- a single Rh adatom on two layers of pseudomorphic Rh on Cu(111): r²SCAN+rVV10 (remark: probably depends on the cell's size; the slab's magnetism may be an artefact; the added element's arrangement is assumed) distance to the nearest Rh atom (at the easiest hop's saddle) 2.46 Å, height above the clean surface's outermost atom (at the easiest hop's saddle) 1.44 Å, Bader charge (at the easiest hop's saddle) -0.01 e, magnitude of its Hirshfeld spin moment (at the easiest hop's saddle) 0.46 μB